Computed values

When a primary Sb recoil in AlSb in F-43m (PKA coordinated by 4 Al, 144-atom supercell, 0 K, recoil direction [1 0.08 0.09], 55° from the direction to a bonded neighbor, impact parameter 1.6 Å with the Al atom 4.9 Å ahead) is calculated with r2SCAN molecular dynamics (remark: not checked against measurements), the stored energy E_stored of the relaxed displacement damage from a primary knock-on atom of 14.3 eV is 7.29 eV.

When S on Si's site in 4H-SiC in P63mc (4H polytype, charge 0, Cs symmetry, local vibrational mode: the 4th highest of 4 found about its light atoms, mostly of atoms other than the defect's S, in a phonon gap) is calculated with r2SCAN, the mode KE fraction on one C at 1.81 Å from defect S (max. of 3 values) is 0.27, the 2nd highest kinetic energy distribution (KED) fraction among the 3 carbon atoms 1.81 Å from the defect's sulfur is 0.19, the fraction of the mode's kinetic energy on a nearby C atom is 0.16 and the fraction of the mode's kinetic energy on a C atom 1.81 Å from the defect's S atom (3rd largest fraction among 3 such atoms) is 0.10.

When gadolinium-doped ZrO2 in the polar Pca2_1 phase, Gd on 12.5% of cation sites with compensating V_O on 3.12% of O sites (0% biaxial strain relative to the polar phase's (001) plane, lowest-energy orientation for this phase, one Zr28Gd4O62 SQS cell) is calculated with r2SCAN+rVV10 (remark: not checked against measurements; 4f levels left out), the calculated energy band gap (counting any defect levels) is 3.91 eV.

When an Al atom (bonded to O and 2 C, and to O of the surface) of intact adsorbed AlMe2(OiPr) on clean MgO(100) surface (adsorbed at an areal density of 0.71/nm²) is calculated with r2SCAN ΔSCF on r2SCAN+rVV10 geometries (remark: not checked against measurements), the Al 2p3/2 core-level binding energy shift ΔEB referenced to Al bonded to O and 2 C in the free Al(CH3)2(OiPr) molecule is -2.16 eV, the initial-state part of the Al 2p3/2 shift (relative to Al bonded to O and 2 C in gaseous AlMe2(OiPr)) is -1.09 eV and the core-hole screening contribution to the Al 2p3/2 shift relative to Al bonded to O and 2 C in gaseous dimethylaluminium isopropoxide is -1.07 eV.